First-principles data

## 5-layer stack of BN in Ab Ba Ab Ba Ab stacking, stacking written from the bottom layer up, anion sites capitalized
r2SCAN+rVV10 results
in-plane lattice constant held at the single-layer value: 2.498 Å

## a 4-layer stack of WS2 in AbA BaB AcA CaC stacking, sites lettered from the bottom, anions in capitals
r2SCAN+rVV10 results
in-plane lattice constant held at the single-layer value: 3.173 Å

## 4-layer MoS$_2$ slab with the stacking sequence AbA CaC BcB CbC, stacking written from the bottom layer up, anion sites capitalized
rev-vdW-DF2 results
remark: not checked against measurements
in-plane lattice constant held at the single-layer value: 3.163 Å
interlayer adhesion energy per interface: 22.69 meV/Å²
change in electrostatic potential from the bottom vacuum to the top vacuum: 126.2 mV
out-of-plane 2D polarisation (positive upwards): 1.117 pC/m

## 5-layer stack of WSe2 in AbA BaB AcA CaC AcA stacking, stacking written from the bottom layer up, anion sites capitalized
DFT (LDA) results
remark: not checked against measurements
in-plane lattice constant held at the single-layer value: 3.252 Å
change in electrostatic potential from the bottom vacuum to the top vacuum: -65.2 mV
out-of-plane 2D polarisation (positive upwards): -0.577 pC/m

## 4-layer stack of InSe in AbbA CaaC AbbA BccB stacking, stacking written from the bottom layer up, anion sites capitalized
optB86b-vdW results
remark: not checked against measurements
in-plane lattice constant held at the single-layer value: 4.022 Å
interlayer adhesion energy per interface: 18.83 meV/Å²
change in electrostatic potential from the bottom vacuum to the top vacuum: -7.0 mV
out-of-plane 2D polarisation (positive upwards): -0.062 pC/m

## bilayer of α-In2Se3 (fourfold side up) on α-In2Se3 (fourfold side down) sliding from AbBcA BcAaB to AbBcA CaBbC stacking, stacking written from the bottom layer up, anion sites capitalized
DFT (LDA) results
remark: not checked against measurements
in-plane lattice constant held at the single-layer value: 3.982 Å
peak interlayer shear stress (out of AbBcA BcAaB stacking): 518 MPa